* amorphous GaZnO_x (Ga/Zn = 5/1), O atom (bonded to 3 Ga at 1.84 to 1.86 Å) (the higher in coupling of 2 such), defect-free, melt-quenched sample 6: r2SCAN with semicore states (remark: such values missed their lab check; a learned potential made the glass) C_Q(¹⁷O) 6.15 MHz
* amorphous In-Ga-Zn oxide (In:Ga:Zn = 1:3:2), O atom (bonded to 2 Ga and 1 Zn; 3.38 Å from the defect) at interstitial H (charge -1; as a hydroxyl; nearest metals Ga at 2.3 Å, Zn at 2.5 Å, Zn at 3.0 Å, In at 3.2 Å and Zn at 3.4 Å): LAK on r2SCAN geometries (remark: such values missed their lab check; a learned potential made the glass; metals trap two of the electrons, and in HSE06 such forms are almost never as stable as charge +1; the sign means little, as η is near 1) C_Q(¹⁷O) -4.27 MHz
* amorphous InZnO_x (In/Zn = 1/2), O atom (bonded to 4 Zn at 1.92 to 2.07 Å), defect-free, melt-quenched sample 5: r2SCAN with semicore states (remark: such values missed their lab check; a learned potential made the glass) C_Q(¹⁷O) -1.48 MHz
* In-Ga-Zn oxide (amorphous, 3:2:1 metal atomic ratio), O atom (bonded to 1 Ga and 2 Zn at 1.82 to 2.10 Å), defect-free, melt-quenched sample 3: r2SCAN with semicore states (remark: such values missed their lab check; a learned potential made the glass) C_Q(¹⁷O) 4.36 MHz
* In-Ga-Zn oxide (amorphous, 2:1:2 metal atomic ratio), O atom (neighbours Ga at 1.93 Å (which has 3 O), In at 2.06 Å (5 O), In at 2.08 Å (4 O); 2.99 Å from the defect) at an O vacancy (charge 0; the missing O was bonded to 1 In, 1 Ga and 1 Zn; nearest metals Ga at 1.7 Å, Zn at 1.8 Å, Zn at 2.6 Å, In at 2.9 Å and Ga at 3.7 Å): HSE06 on r2SCAN geometries (remark: such values missed their lab check; a learned potential made the glass) C_Q(¹⁷O) 5.69 MHz, quadrupolar asymmetry 0.22
* amorphous In-Ga oxide (In:Ga = 1:5), O atom (bonded to 3 Ga; 3.68 Å from the defect) at an O vacancy holding one H (charge +1; as H on metal; the missing O was bonded to 3 Ga; nearest metals Ga at 1.7 Å, Ga at 2.1 Å, Ga at 2.2 Å, Ga at 3.4 Å and Ga at 3.6 Å): r²SCAN (remark: such values missed their lab check; a learned potential made the glass; the structure isn't a minimum in HSE06) C_Q(¹⁷O) 5.10 MHz, quadrupolar asymmetry 0.68
* amorphous InZnO_x (In/Zn = 5/1), O atom (bonded to 4 In; 2.32 Å from the defect) at an O vacancy (charge +2; the missing O was bonded to 4 In; nearest metals In at 1.8 Å, In at 2.4 Å, In at 2.9 Å, In at 3.0 Å and Zn at 3.2 Å): HSE06 on r2SCAN geometries (remark: such values missed their lab check; a learned potential made the glass) C_Q(¹⁷O) -3.44 MHz
* amorphous InGaO_x (In/Ga = 1/1), O atom (neighbours In at 2.04 Å (which has 6 O), In at 2.08 Å (7 O), In at 2.10 Å (3 O); 2.97 Å from the defect) at an O vacancy with one H 2.5 Å away (charge -1; as H on metal; the missing O was bonded to 3 In; the metals nearest to the vacant site are In at 1.6 Å, In at 1.9 Å, In at 2.2 Å, Ga at 3.2 Å and In at 3.5 Å): LAK on r2SCAN geometries (remark: such values missed their lab check; a learned potential made the glass; metals trap two of the electrons, and in HSE06 such forms are almost never as stable as charge +1) C_Q(¹⁷O) 3.80 MHz, quadrupolar asymmetry 0.36
* amorphous GaZnO_x (Ga/Zn = 1/5), O atom (bonded to 3 Ga at 1.87 to 1.93 Å), defect-free, melt-quenched sample 7: r2SCAN with semicore states (remark: such values missed their lab check; a learned potential made the glass) C_Q(¹⁷O) 4.68 MHz
* amorphous InGaO_x (In/Ga = 2/1), O atom (bonded to 3 In and 1 Ga; 3.21 Å from the defect) at interstitial H (charge +1; as a hydroxyl; nearest metals Ga at 2.4 Å, In at 2.6 Å, Ga at 2.7 Å, In at 2.7 Å and Ga at 2.8 Å): HSE06 on r2SCAN geometries (remark: such values missed their lab check; a learned potential made the glass; the sign means little, as η is near 1) C_Q(¹⁷O) -1.69 MHz
* amorphous In-Ga-Zn oxide (In:Ga:Zn = 5:1:3), O atom (bonded to 4 In; to 3 In without the defect; 2.97 Å from the defect) at an O vacancy holding one H (charge -1; as H on metal; the missing O was bonded to 2 In and 2 Zn; nearest metals In at 1.7 Å, In at 2.0 Å, Zn at 2.3 Å, Zn at 2.9 Å and Ga at 3.6 Å): LAK on r2SCAN geometries (remark: such values missed their lab check; a learned potential made the glass; it may ionize in a larger cell; metals trap two of the electrons, and in HSE06 such forms are almost never as stable as charge +1) C_Q(¹⁷O) 1.56 MHz
* amorphous In-Ga-Zn oxide (In:Ga:Zn = 2:1:1), O atom (bonded to 2 Ga and 1 Zn; 2.93 Å from the defect) at an O vacancy with one H 2.3 Å away (charge -1; as H on metal; the missing O was bonded to 1 In, 1 Ga and 1 Zn; the metals nearest to the vacant site are Ga at 1.6 Å, In at 1.8 Å, Zn at 2.6 Å, Zn at 2.9 Å and Ga at 3.4 Å): LAK on r2SCAN geometries (remark: such values missed their lab check; a learned potential made the glass; metals trap two of the electrons, and in HSE06 such forms are almost never as stable as charge +1) C_Q(¹⁷O) 4.53 MHz
* In-Ga-Zn oxide (amorphous, 1:1:2 metal atomic ratio), O atom (bonded to 2 In and 2 Zn at 1.90 to 2.29 Å), defect-free, melt-quenched sample 8: r2SCAN with semicore states (remark: such values missed their lab check; a learned potential made the glass) C_Q(¹⁷O) 2.07 MHz
* amorphous InZnO_x (In/Zn = 1/3), O atom (bonded to 2 In and 2 Zn; 1.75 Å from the defect) at interstitial H (charge -1; as a hydroxyl; nearest metals Zn at 2.5 Å, In at 2.5 Å, Zn at 2.6 Å, In at 2.7 Å and Zn at 2.7 Å): LAK on r2SCAN geometries (remark: such values missed their lab check; a learned potential made the glass; it may ionize in a larger cell; metals trap two of the electrons, and in HSE06 such forms are almost never as stable as charge +1) C_Q(¹⁷O) 2.28 MHz
* amorphous Ga2O3 (a-Ga2O3), O atom (bonded to 3 Ga; 2.89 Å from the defect) at an O vacancy (charge +2; the missing O was bonded to 3 Ga; nearest metals Ga at 1.9 Å, Ga at 2.4 Å, Ga at 2.7 Å, Ga at 3.0 Å and Ga at 3.2 Å): LAK on r2SCAN geometries (remark: such values missed their lab check; a learned potential made the glass) C_Q(¹⁷O) 5.91 MHz
* In-Ga-Zn oxide (amorphous, 4:1:1 metal atomic ratio), O atom (bonded to 2 In and 1 Zn; 3.91 Å from the defect) at interstitial H (charge +1; as a hydroxyl; nearest metals In at 2.5 Å, Zn at 2.5 Å, In at 2.6 Å, In at 2.8 Å and In at 3.0 Å): HSE06 on r2SCAN geometries (remark: such values missed their lab check; a learned potential made the glass) C_Q(¹⁷O) 4.45 MHz
* amorphous In-Zn oxide (In:Zn = 1:5), O atom (bonded to 4 Zn; 3.74 Å from the defect) at interstitial H (charge +1; as a hydroxyl; nearest metals Zn at 2.3 Å, Zn at 2.4 Å, Zn at 2.5 Å, Zn at 2.6 Å and Zn at 3.1 Å): HSE06 on r2SCAN geometries (remark: such values missed their lab check; a learned potential made the glass) C_Q(¹⁷O) -3.56 MHz
* amorphous InGaO_x (In/Ga = 1/2), O atom (bonded to 2 In and 2 Ga; 3.03 Å from the defect) at an O vacancy (charge +2; the missing O was bonded to 2 Ga; nearest metals Ga at 1.9 Å, Ga at 2.7 Å, Ga at 2.8 Å, In at 2.8 Å and Ga at 3.1 Å): r²SCAN (remark: such values missed their lab check; a learned potential made the glass) C_Q(¹⁷O) -3.59 MHz, quadrupolar asymmetry 0.86
* amorphous Ga-Zn oxide (Ga:Zn = 1:1), O atom (bonded to 1 Ga and 2 Zn; to 2 Ga and 1 Zn without the defect; 3.28 Å from the defect) at an O vacancy holding two H (charge 0; as two H on metals; the missing O was bonded to 2 Ga and 1 Zn; nearest metals Ga at 1.8 Å, Zn at 2.0 Å, Zn at 3.0 Å, Zn at 3.1 Å and Ga at 3.2 Å): r²SCAN (remark: such values missed their lab check; a learned potential made the glass; includes a lasting rearrangement of the glass) C_Q(¹⁷O) -4.97 MHz, quadrupolar asymmetry 0.74
* low-density a-InGaZnO4 (ρ = 5.24 g/cm³), O atom (bonded to 1 In, 1 Ga and 1 Zn; 3.35 Å from the defect) at an O vacancy with one H 2.5 Å away (charge -1; as H on metal; the missing O was bonded to 2 In and 2 Zn; the metals nearest to the vacant site are In at 1.7 Å, Zn at 1.8 Å, In at 2.1 Å, Zn at 2.3 Å and Ga at 3.4 Å): LAK on r2SCAN geometries (remark: such values missed their lab check; a learned potential made the glass; it may ionize in a larger cell; metals trap two of the electrons, and in HSE06 such forms are almost never as stable as charge +1; the sign means little, as η is near 1) C_Q(¹⁷O) -3.04 MHz
* In-Ga-Zn oxide (amorphous, 2:1:3 metal atomic ratio), O atom (bonded to 2 Ga and 2 Zn at 1.90 to 2.03 Å), defect-free, melt-quenched sample 7: LAK on r2SCAN geometries (remark: such values missed their lab check; a learned potential made the glass) C_Q(¹⁷O) -1.08 MHz
* amorphous GaZnO_x (Ga/Zn = 2/1), O atom (bonded to 3 Ga; 3.14 Å from the defect) at interstitial H (charge +1; as a hydroxyl; nearest metals Ga at 2.5 Å, Zn at 2.6 Å, Ga at 3.2 Å, Zn at 3.3 Å and Ga at 3.3 Å): LAK on r2SCAN geometries (remark: such values missed their lab check; a learned potential made the glass; includes a lasting rearrangement of the glass) C_Q(¹⁷O) 5.55 MHz
* In-Ga-Zn oxide (amorphous, 1:4:1 metal atomic ratio), O atom (bonded to 1 In, 1 Ga and 1 Zn; 3.20 Å from the defect) at an O vacancy (charge +2; the missing O was bonded to 2 Ga and 1 Zn; nearest metals Zn at 2.0 Å, Ga at 2.3 Å, Ga at 2.6 Å, In at 3.0 Å and Ga at 3.7 Å): HSE06 on r2SCAN geometries (remark: such values missed their lab check; a learned potential made the glass; includes a lasting rearrangement of the glass) C_Q(¹⁷O) 5.77 MHz
* In-Ga-Zn oxide (amorphous, 2:3:1 metal atomic ratio), O atom (bonded to 1 In and 2 Ga at 1.86 to 2.20 Å), defect-free, melt-quenched sample 6: r2SCAN with semicore states (remark: such values missed their lab check; a learned potential made the glass) C_Q(¹⁷O) 5.86 MHz
* amorphous In-Ga-Zn oxide (In:Ga:Zn = 10:1:1), O atom (bonded to 3 In; 3.47 Å from the defect) at an O vacancy with one H 2.5 Å away (charge -1; as H on metal; the missing O was bonded to 2 In and 1 Ga; the metals nearest to the vacant site are In at 1.4 Å, Ga at 1.6 Å, In at 2.2 Å, In at 3.2 Å and In at 3.5 Å): HSE06 on r2SCAN geometries (remark: such values missed their lab check; a learned potential made the glass; metals trap two of the electrons, and in HSE06 such forms are almost never as stable as charge +1) C_Q(¹⁷O) 4.82 MHz
* amorphous InGaO_x (In/Ga = 3/1), O atom (bonded to 2 In and 1 Ga; 3.39 Å from the defect) at interstitial H (charge +1; as a hydroxyl; nearest metals In at 2.7 Å, In at 2.7 Å, In at 2.8 Å, Ga at 3.1 Å and In at 3.5 Å): LAK on r2SCAN geometries (remark: such values missed their lab check; a learned potential made the glass) C_Q(¹⁷O) 5.05 MHz
* In-Ga-Zn oxide (amorphous, 1:1:4 metal atomic ratio), O atom (neighbours Zn at 1.95 Å (which has 4 O), In at 2.12 Å (4 O), In at 2.15 Å (4 O), Zn at 2.26 Å (4 O); 2.56 Å from the defect) at an O vacancy (charge 0; the missing O was bonded to 1 In, 1 Ga and 2 Zn; nearest metals Ga at 1.6 Å, Zn at 1.7 Å, In at 2.1 Å, Zn at 2.6 Å and Ga at 3.3 Å): HSE06 on r2SCAN geometries (remark: such values missed their lab check; a learned potential made the glass) C_Q(¹⁷O) -2.99 MHz, quadrupolar asymmetry 0.86
* amorphous InZnO_x (In/Zn = 2/1), O atom (neighbours Zn at 1.94 Å (which has 4 O), Zn at 1.98 Å (4 O), In at 2.04 Å (5 O); 3.44 Å from the defect) at interstitial H (charge -1; as H on metal; nearest metals Zn at 1.7 Å, In at 1.9 Å, Zn at 2.8 Å, Zn at 3.0 Å and Zn at 3.4 Å): HSE06 on r2SCAN geometries (remark: such values missed their lab check; a learned potential made the glass; usually not the lowest form at this charge; includes a lasting rearrangement of the glass) C_Q(¹⁷O) 5.01 MHz, quadrupolar asymmetry 0.76
* amorphous GaZnO_x (Ga/Zn = 1/2), O atom (bonded to 2 Ga and 1 Zn at 1.83 to 1.95 Å), defect-free, melt-quenched sample 7: LAK on r2SCAN geometries (remark: such values missed their lab check; a learned potential made the glass) C_Q(¹⁷O) 3.82 MHz
* amorphous In-Ga-Zn oxide (In:Ga:Zn = 3:1:1), O atom (bonded to 3 In; 2.60 Å from the defect) at an O vacancy (charge +2; the missing O was bonded to 1 In and 2 Ga; nearest metals Ga at 2.1 Å, Ga at 2.2 Å, In at 2.8 Å, In at 3.4 Å and In at 3.5 Å): r²SCAN (remark: such values missed their lab check; a learned potential made the glass) C_Q(¹⁷O) 4.81 MHz, quadrupolar asymmetry 0.41